Computed values

[r2SCAN] IrBe2 (Cmcm): maximum ρλ over the transport axes = 19.2 ×10⁻¹⁶ Ω m²
[r2SCAN shifted to the HSE06 gap] Cs2NaFeH6 (P-3m1): n(E ⊥ c) at 589 nm = 1.69, refractive index along the c axis at 589 nm = 1.67
[r2SCAN] Y12Ni6Au (Im-3): D(EF) with spin-orbit interaction = 1.07 per eV per atom
[r2SCAN] BaYCo4P4 (P4/mmm): DOS(EF) = 0.45 per eV per atom
[r2SCAN] ScHfCo2 (P4/mmm): volume = 16 Å3/atom
[r2SCAN] NiPd8Pt2 (C2/m): Ni-projected spin moment magnitude from a calculation with spin-orbit coupling = 1.28 Bohr magnetons, Pd-projected spin moment magnitude from a calculation with spin-orbit coupling = 0.27 Bohr magnetons, Pt-projected spin moment magnitude from a calculation with spin-orbit coupling = 0.27 Bohr magnetons, total spin magnetization with SOC = 3.81 μB per formula unit
[r2SCAN] Ag3Ga2Sn2 (P-1): 5s orbital population per Sn atom (occupied states) = 1.6, occupied Sn 5s band center relative to the Fermi level = -6.76 eV, 5p orbital population per Sn atom (occupied states) = 2.5, occupied Sn 5p band center relative to the Fermi level = -3.13 eV
[r2SCAN] ZrTiO4 (P1): mean Bader effective charge QB of Zr = 2.70 e, mean Bader effective charge QB of Ti = 2.35 e, mean Bader effective charge QB of O = -1.26 e